Calculated properties

| Crystal | Space group | System | Theory | Remark | Formation enthalpy [eV] |
|---|---|---|---|---|---|
| intermetallic Ti4Nb3Pd | Pmmm, orthorhombic | V(Nb)[0] center (8-fold site), 32-atom simulation cell, with respect to the elemental phases | DFT-r2SCAN | - | 1.59 |
| Zr2Sn3Se10 (zirconium tin selenide) | C2/m, monoclinic | H(i)[0] center, 30-atom simulation cell, with respect to the elemental phases | r²SCAN+D3(BJ) | - | 0.63 |
| intermetallic ZnZr | Pm-3m, cubic | V(Zr)[0] center, 32-atom cell, Zr-rich growth conditions | DFT-PBEsol | - | 2.39 |
| TaNb4VC3 (tantalum niobium vanadium carbide) | P3m1, trigonal | Ta(V)[0] center, 36-atom simulation cell, with respect to the elemental phases | DFT-r2SCAN | - | -0.40 |
| TiSn2TaSe8 (titanium tin tantalum selenide) | C2/m, monoclinic | Sn(i)[0] center, 24-atom simulation cell, with respect to the elemental phases | optB88-vdW | doubtful: it includes the strain energy of another functional's geometry | 1.34 |
| CaPt3P (calcium platinum phosphide) | Pm, monoclinic | V(Pt)[0] center (9-fold site), 30-atom simulation cell, with respect to the elemental phases | SevenNet-l3i5 (machine-learned potential) | - | 1.32 |
| ordered Mg0.5Cd0.5In2O4 | R3m, rhombohedral | Mg(In)[0] center (6-fold site), 28-atom simulation cell, with respect to the elemental phases | DFT-r2SCAN | - | -0.34 |
| ordered Ga2.5Al0.5N2P | P3, trigonal | V(P)[0] center (next to 4 Ga), 36-atom simulation cell, with respect to the elemental phases | DFT-r2SCAN | - | 2.64 |